compound	system	method	remark	harmonic wavenumber [cm-1]
α-cristobalite SiO2(101) surface with 4.9 single silanol groups per nm²	band of the bend of OH bonded to Hf (one mode per cell) at the reacting site after the step O-Hf(OMe)3* + H2O → O-Hf(OH)(OMe)2* + MeOH (earlier: Hf(OMe)4 monomer binds at O-H and loses OMe as MeOH), slab model with a cell area of 1.6 nm²	r2SCAN+rVV10	such values missed their lab check in r2SCAN+rVV10; the product may have lower forms; less sure, as it couples to atoms that were held	741